The reaction O-[C3H9Si]* + WCl5 → O-WCl4* + [C3H9Si]Cl at a full inhibitor layer of (dimethylamino)trimethylsilane (bound by SiMe3(NMe2) + H* → SiC3H9* + C2H7N; 2.8 per nm²), less one molecule per cell, on a-SiO2 with a surface OH coverage of 4.1 per nm² (1.45 nm² cell, gas at 10 Pa) was studied in transition-state theory on HSE06-D3(BJ)//r2SCAN+rVV10 (remark: not checked against measurements; an unconfirmed saddle; one patch of a glass that a learned potential made; the slab has a lower form; with estimated vibrations), where its log10 of the rate constant of the reaction from the adsorbed state in s⁻¹ (400 °C) equals -0.7.
The reaction O-[C3H9Si]* + GaMe3 → O-GaMe2* + [C3H9Si]Me (GaMe3 = trimethylgallium) at a full inhibitor layer of (dimethylamino)trimethylsilane (bound by SiMe3(NMe2) + H* → SiC3H9* + C2H7N; 2.7 per nm²) on amorphous Al2O3 with 7.2 OH per nm² (1.11 nm² cell, gas at 10 Pa) was studied in transition-state theory on rev-vdW-DF2//r2SCAN+rVV10 (remark: not checked against measurements; one patch of a glass that a learned potential made; the slab has a lower form; with estimated vibrations), where its log10 of the rate constant of the reaction from the adsorbed state in s⁻¹ (250 °C) equals -8.5.